DFT results

- free-standing ($\bar{1}$11) slab of monoclinic (P21/c) ZrO$_{2}$ with 2 cation layers, H$_{2}$O uptake: 4 per 44 Å² per face: HSE06 on r2SCAN+rVV10 geometries (remark: not checked against measurements; some molecules are loosely bound and turn easily; sensitive to the arrangement of H; the k-mesh can miss a band edge) ionisation potential averaged over the two faces 6.34 eV, electron affinity averaged over both surfaces 0.74 eV, calculated energy band gap (counting any surface states) 5.59 eV